Calculated properties

Task: estimate the r2SCAN+D3(BJ) result for an isolated sheet of monoclinic PtSn₄S₉Se in Cm (1-layer-thick film).
Answer: average nearest-neighbor distance ⟨dNN⟩ 2.511 Å, thickness t measured between outermost atomic centres 3.063 Å, length of lattice vector a 3.652 Å and unit cell dimension b 31.50 Å

Q: What does DFT-r2SCAN give for a (112̄0)-oriented surface of trigonal Al₃Cu₂Ag₃ in P3m1 (film thickness 5.7 Å)?
A: The average nearest-neighbor distance ⟨dNN⟩ is 2.550 Å, the distance between the top and bottom atomic planes of the slab is 4.336 Å and the minimum interatomic distance is 2.379 Å.

Task: estimate the DFT-r2SCAN result for a (001)-oriented surface of η-Sn₄Au in Ccce (film thickness 9.8 Å).
Answer: average nearest-neighbor distance ⟨dNN⟩ 2.787 Å, distance between the top and bottom atomic planes of the slab 8.816 Å and minimum interatomic distance 2.744 Å

Task: estimate the DFT-r2SCAN result for a (112̄0)-oriented surface of hexagonal PdCo in P6̄m2 (film thickness 6.6 Å).
Answer: average nearest-neighbor distance ⟨dNN⟩ 2.447 Å, distance between the top and bottom atomic planes of the slab 5.474 Å and minimum interatomic distance 2.317 Å